Within HSE06, ordered Ge0.5Si0.5O2 (Cmmm) (uniaxial [010] strain of +3%, laterally clamped) is found to have a calculated direct gap Eg,dir of 4.289 eV.
AlCrTiC (P-3m1) (ε_biax = +1% in the (0001) plane) was studied in PBE, where its strain perpendicular to the (0001) plane equals -0.573 %.
ordered Cd0.5Zn0.5Te (R3m) was studied in PBEsol, where its average volume per atom equals 31.5 A^3/atom.
Within PET-OMat-S (machine-learned potential), NbAgP2 (R-3m) is found to have a C11 of 143.3 GPa, a C12 of 87.64 GPa, a C13 of 59.58 GPa, a C33 of 157.3 GPa and a C44 of -17.37 GPa.
Within r²SCAN, Mn2Bi2SrO8 (R-3) is found to have a magnetization M of 0.00 Bohr magnetons per atom.
Within PBE+U, FeVSrO4 (Cm) is found to have an average volume per atom of 15.1 A^3/atom.
SrPd2As2 (I4/mmm) (at 2 GPa) was studied in PBE, where its electronic density of states near the Fermi level (within about 0.2 eV) equals 0.394 states/eV per atom.
ReTe2 (P-3m1) was studied in PBEsol, where its magnetization M equals 0.34 Bohr magnetons per atom.
Within GLLB-SC, Ba2TiSnO6 (Amm2) (+1.6% uniaxial strain along [100]) is found to have an electron band mass of 0.41 m_e.
Within LDA, PtSn2S6 (P-3m1) (remark: doubtful: it includes the strain energy of another functional's geometry) is found to have a ΔEf of -0.51 eV/atom.
ordered Cd0.5Zn0.5WO4 (P2) was studied in PBEsol, where its electron band mass equals 1.64 m_e.
BiTeCl (P6_3mc) (ε_biax = +2% in the (0001) plane) was studied in PBE+D3(BJ), where its strain perpendicular to the (0001) plane equals -2.467 %.